Calculated properties

formula & symmetry & theory & result \\
\hline
Cs4PbO4 & No. 14 & HSE06 & theoretical bandgap energy 3.38 eV \\
FeIr3Al2 & No. 123 & r2SCAN & Fermi-level density of states g(EF) in the presence of SOC 0.23 per eV per atom; cohesive energy including spin-orbit coupling 5.89 eV/atom \\
Sc12Ni6Sn & No. 204 & r2SCAN & magnetization 0.046 T; DOS spin polarization at EF -32 % \\
silicon & No. 12 & r2SCAN & elastic stiffness constant C44 72.0 GPa; elastic stiffness constant C55 64.9 GPa; elastic stiffness constant C66 44.0 GPa; elastic stiffness constant C15 8.0 GPa; elastic stiffness constant C25 -8.8 GPa; elastic stiffness constant C35 8.5 GPa \\